Calculated properties

HSE06 gives the (010) surface of K2AgVS4 [Fddd] (9.6 Å film) an ionisation energy of 5.37 eV.
PBEsol+SOC gives a neutral I vacancy (site 2 of 4) in TlAlI4 [P21/c] (24-atom cell) a total spin moment m_s of the cell of 1.065 μ_B, a largest local magnetic moment (spin contribution) of 0.170 μ_B and a maximum on-site orbital magnetic moment (absolute value) of 0.008 μ_B.
r²SCAN predicts that Rh at the Si position in CsCl-type RuSi [Pm-3m] (1 out of 16) has a density of states within about 0.4 eV of the Fermi energy of 0.226 states/eV per atom.
LDA gives Si at the Pt position in cubic Pt3Al (doped with 16.7% silicon) a density of states within about 0.4 eV of the Fermi energy of 0.408 states/eV per atom.